DFT results

hybrid DFT (HSE06) gives a complex of P incorporated on the C sublattice and a C vacancy defect (PC–VC) in 4H-carborundum (4H polytype, charge +2, spin 1/2, on the quasi-cubic site of C and the quasi-cubic site of C, about C1 symmetry, nucleus: C with 4 Si at 1.85 to 1.90 Å, 3.68 Å from the atom with the most spin, mean of 2 alike) an isotropic HFCC for ¹³C of 14.2 MHz, an anisotropic ¹³C HFC A_aniso (A∥ = A_iso + 2A_aniso) of 2.96 MHz, an atomic spin population (Voronoi partitioning) of 0.030 electrons, a net s-electron spin within the atom's projector augmented-wave sphere of 0.002 electrons and an integrated p spin density inside the atomic PAW sphere of 0.013 electrons.